[scalar-relativistic Hartree-Fock] an isolated pair of neutral P and Sb atoms, lowest electronic state found, relative to the separate atoms (remark: not checked against measurements): interatomic potential at 2.2 Å = -0.783 eV
[ωB97M-V//ωB97X-D3(BJ)] e + Al(NCO) → Al+ + NCO- + e (ion-pair production, gas phase) (remark: not checked against measurements): minimum energy thermochemically required for the reaction at 0 K = 7.52 eV
[optB88-vdW//rev-vdW-DF2] reaction Rh(CH2CHCH2)3* + O* → Rh(CH2CHCH2)2* + CH2CHCH2O* on Rh(111) precovered with 5.1 O per nm², 1.57 nm² cell (remark: the same calculation in rev-vdW-DF2 missed its lab check on clean surfaces' barriers; the barrier may be too high, as the path starts above the reactants' lowest state; the barrier may be too low, as DFT didn't follow the whole path; DFT didn't follow the whole path): activation energy relative to the separately adsorbed reactants = 1.97 eV
[r²SCAN] GaP in F-43m, No. 216, coherent (111) twin boundary, a rotation twin, under 2% tensile biaxial strain in the plane: expansion normal to the fault plane = 0.021 Å, electron potential energy discontinuity at the fault, positive if higher on the cation-face side = 0.002 eV
[r²SCAN+rVV10//rev-vdW-DF2] CH2CO/Ru(0001) (remark: the same calculation in rev-vdW-DF2 missed its lab check): adsorbate binding energy (negative = attractive) = -2.35 eV, ΔEf (vs. CH4(g), H2O(g), H2(g)) = 1.94 eV
[ωB97M-V//ωB97X-D3(BJ)] gas-phase dissociative electron attachment e⁻ + SiH2(nPr) → SiH(nPr) + H⁻ (remark: not checked against measurements): minimum energy thermochemically required for the reaction at 0 K = 1.96 eV
[PBEsol ΔSCF on HSE06 geometries] amorphous Al2O3 on amorphous InGa3Zn2O8, O atom (bonded to 3 Ga at 1.83 to 1.93 Å; 6.1 Å into the amorphous InGa3Zn2O8 from the interface) in a stack (remark: atoms' shifts narrowly missed their lab check; one small model of the interface): core-level shift (CLS) of O 1s from its mean binding energy at interior sites of the amorphous InGa3Zn2O8 = 0.45 eV, initial-state O 1s CLS (vs. a-InGa3Zn2O8 interior average) = 0.23 eV, screening contribution to the O 1s binding energy shift relative to the average in the amorphous InGa3Zn2O8 interior = 0.22 eV
[LC-ωPBE-D3(BJ)/SMD//B3LYP-D4] Si–N bond cleavage by aqueous HF2⁻ in the silicon nitride cluster model Si(NH2)3-NH2, 3 further explicit waters, etchant at 1 mol/L, associative path (remark: this method missed its lab check; the change with temperature is unreliable; ωB97M-V's Si-N barriers are far below those from measured etch rates): log10(k_Eyring/s⁻¹) per bond at 80 °C with 1 mol/L etchant = 6.4
[harmonic transition-state theory on optB88-vdW//rev-vdW-DF2] reaction AlH3(N(CH3)3)* → AlH2(N(CH3)3)* + H* on Al/Ni-terminated NiAl(110) precovered with 22.4 Ni per nm², 0.94 nm² cell (remark: the same calculation in rev-vdW-DF2 missed its lab check on clean surfaces' barriers; a bond is so stretched that an adsorbate may be little more than its pieces; an adsorbed state may be short-lived; it may split as it lands; may be too fast, as any rise to the separated fragments isn't counted): log10 of the forward rate constant in s⁻¹ at 200 °C = 13.0, log10 of the forward rate constant in s⁻¹ at 300 °C = 13.1, log10 of the forward rate constant in s⁻¹ at 400 °C = 13.1
[r²SCAN+rVV10] rutile TiO2 with 1 Be for Ti and 1 O vacancy in 8 formula units, lowest arrangement found, stress-free, space group P1, the ideal rutile cell's axes a ≤ b (remark: not checked against measurements; the cell is polar, so this may be a frozen ferroelectric's response; undoped rutile TiO2 comes out much too soft; includes local shifts around the defects): P_ion (formal charges) = 22.5 μC cm⁻²
[HSE06 on r²SCAN+rVV10 geometries] rock salt AlN with Cr on 8.33% of the cation sites, stress-free, one quasi-random Al44Cr4N48 cell (remark: this method missed its lab check; an electronic state is unsure): theoretical energy gap (counting any defect levels) = 3.91 eV
[transition-state theory on r²SCAN+rVV10] non-crystalline HfO2 with 6.7 surface OH groups per square nanometer, reaction O-H* + HfCp2Cl2 → O-Hf(C5H5)Cl2* + CpH (HfCp2Cl2 = dichlorobis(cyclopentadienyl)hafnium) at a full inhibitor layer of (dimethylamino)trimethylsilane (bound by SiMe3(NMe2) + H* → SiC3H9* + C2H7N; 2.5 per nm²), 1.19 nm² cell, gas at 10 Pa (remark: not checked against measurements; from a constrained structure, not a true saddle; one patch of a glass that a learned potential made; other bonds change too; with estimated vibrations): log10 of the net turnover frequency in s⁻¹ at 150 °C, neglecting competing reactions = -27.4, log10 of the net turnover frequency in s⁻¹ at 250 °C, neglecting competing reactions = -22.6, log10 of the net turnover frequency in s⁻¹ at 350 °C, neglecting competing reactions = -19.3
[HISS] N(Al)2(Ga) dangling-bond defect near the interfaces of SiO2 with the polar faces of Al0.25Ga0.75N, 0.8 Å into the Al0.25Ga0.75N from interface 2, the N face, (000-1), of Al0.25Ga0.75N against SiO2, total charge 0, reaction: N• + H2 → N-H + H (remark: one path at one site in one model; not checked against measurements): barrier for the forward reaction = 0.16 eV, back-reaction barrier, Eb,rev = 0.74 eV, reaction energy, ΔE = -0.58 eV
[r²SCAN-D4//ωB97X-D3(BJ)] CoCl(CO)⁺ + CO + 2e⁻ channel in electron ionization of gas-phase CoCl(CO)2 (remark: not checked against measurements): minimum energy thermochemically required for the reaction at 0 K = 10.46 eV
[r²SCAN+rVV10] a free-standing (111) film of 5 cation layers cut from polar orthorhombic (Pca21) Hf0.5Zr0.5O2, polar axis c, Hf and Zr in alternate planes, with 2 × (O replaced by 2 F) on each face per 45 Å² cell (remark: not checked against measurements): parent-crystal ΔE vs. bulk monoclinic (P21/c) = 38.7 meV per cation, vacuum level of the positively polarized surface relative to the negatively polarized surface = -3.16 eV, change in ionization potential relative to the bare film (from the bulk VBM, averaged over both surfaces) = 0.85 eV
[BEEF-vdW on rescaled rev-vdW-DF2 geometries] C out-diffusion at the Ta(110) surface, 1.6 C atoms/nm², from its most stable site up to 2.15 Å deep to that on the surface: overall ΔE‡ (no ZPE correction) = 1.23 eV